First-principles data

formula & symmetry & case & experiment & functional & remark & result \\
\hline
Hf2TaNbGe2 & Immm & (001) surface, 14.7 Å film & - & r²SCAN & - & mean distance to the nearest neighbour 2.744 Å; distance between the film's outermost nuclei 12.01 Å; shortest distance between two atoms 2.724 Å \\
Si & P2$_1$/m, monoclinic & neutral single vacancy (site 1 of 9), 36-atom host supercell, chemical potentials taken from the elemental phases & - & r²SCAN & doubtful: the cell, or its vacuum, may be too small for this result & defect formation energy 2.30 eV \\
Cs5Nb2S4Br9 & Immm & neutral Nb-on-Br antisite (site 1 of 3), 40-atom cell & - & vdW-DF2 & - & net spin moment of the cell 4.002 μB; largest spin moment on one atom 2.552 μB \\
Cu$_2$RhI$_6$ & R$\bar{3}$, rhombohedral & - & - & LDA & - & volume 27.1 Å³ per atom \\
In$_2$Ga$_2$AsSb$_3$ & P3m1, trigonal & (11$\bar{2}$0)-oriented surface, 11.0 Å thick film & - & SCAN+rVV10 & doubtful: it includes the strain energy of another functional's geometry & surface energy 0.42 J/m² \\
CdHgZnSe$_3$ & Cm, monoclinic & - & - & HSE06 & - & computed smallest direct gap 1.043 eV \\
HfTi$_2$Al$_2$ & P4/mbm, tetragonal & (100)-oriented surface, 14.7 Å thick film & - & rVV10 & - & density of states within about 0.2 eV of the Fermi level 1.156 states/eV per atom \\
Co2Ni7 & P-31m & (11-20) surface, 6.4 Å film & - & r²SCAN & - & mean distance to the nearest neighbour 2.394 Å; distance between the film's outermost nuclei 5.457 Å; shortest distance between two atoms 2.379 Å \\
Al$_4$CO$_4$ & Cmc2$_1$, orthorhombic & - & - & MGGAC & - & computed widest gap near the Fermi level 4.734 eV; computed gap between filled and empty levels 4.734 eV \\
CsSnF$_3$ & Pnma, orthorhombic & (010)-oriented surface, 4.5 Å thick film & - & PBEsol & - & mean distance to the nearest neighbour 2.213 Å; distance between the film's outermost nuclei 2.789 Å; shortest distance between two atoms 2.048 Å \\
Mg$_2$Zn$_3$S$_4$Se & Imm2, orthorhombic & (100)-oriented surface, 7.8 Å thick film & - & HISS & - & computed band gap 3.97 eV \\
Na5Cl4Br & C2/m & - & - & PBEsol & - & energy of formation -1.81 eV per atom \\
SrVNiAs$_2$ & I$\bar{4}$m2, tetragonal & neutral vacancy on the Ni sublattice, 25-atom host supercell, chemical potentials taken from the elemental phases & - & optPBE-vdW & doubtful: it includes the strain energy of another functional's geometry & defect formation energy 1.02 eV \\
K$_2$PdS$_2$ & Immm, orthorhombic & - & - & PBEsol & - & volume 23.6 Å³ per atom \\
stibnite Sb2S3 & Pnma & V substituting for Sb (3-fold site), 1 in 16 & undoped Sb2S3 (Pnma): band gap 1.78 eV (298 K, direct) & DD-RSH-CAM & - & computed widest gap near the Fermi level 1.622 eV; computed gap between filled and empty levels 1.622 eV; net spin moment of the cell 2 μB; largest spin moment on one atom 1.912 μB \\
Ag$_2$SiTe$_3$ & Cm, monoclinic & - & - & HISS & - & computed widest gap near the Fermi level 1.722 eV; computed gap between filled and empty levels 1.722 eV \\